Q: What does GGA-PBEsol give for TiNbW2Al12 in I4/mmm?
A: The average volume per atom is 15.2 Å^3/atom.

Q: What does GGA-PBE give for YFe3 in R-3m, #166?
A: The a-axis length is 5.092 Å, the c-axis length is 24.27 Å, the ρ is 7.034 g/cm3, the mean nearest-neighbour distance is 2.578 Å and the average nearest-neighbor distance around Y (CN = 16) is 3.071 Å.
Experiment gives it a = 5.133, c = 24.6 Å (PuNi3 type).

Task: estimate the GFN1-xTB (tight binding) result for ordered Sn0.1Ge0.1Si0.8C in C222, #21.
Answer: VRH shear modulus G 125.6 GPa, E_Hill 310.5 GPa, max. Γ phonon freq. (computed cell) 758.7 cm-1 and mixing enthalpy with respect to I-4m2 SnSi4C5 and I-4m2 GeSi4C5 -7.024 meV per atom

Task: estimate the GGA-PBEsol result for molybdenum diphosphide (MoP2) in Cmc21, #36.
Answer: near-Fermi-level density of states (DOS, window half-width ≈ 0.2 eV) 0.165 states/eV per atom

Task: estimate the r²SCAN result for a Co_Si center (next to 1 C) in Si4CGe3 in R3m, #160 (1 in 16).
Answer: ΔE_sub 1.36 eV

Q: What does DFT-LDA give for the (11-20) surface of InGaSbAs in P3m1 (6.4 Å film)?
A: The E_vac − E_VBM is 5.10 eV.

Task: estimate the r²SCAN result for a Ge_Sb center in orthorhombic zinc monoantimonide (1 in 16).
Answer: a-axis length 6.180 Å, b 7.712 Å, c-axis length 8.090 Å, mean dopant–neighbour distance over the 5 closest atoms 2.562 Å and atomic volume change ΔΩ/Ω0 -1.426 %

Task: estimate the GGA-PBEsol result for the (1 1 0) face of TiSnSe4 in Imma, #74 (10.4 Å film).
Answer: E_vac − E_VBM 5.73 eV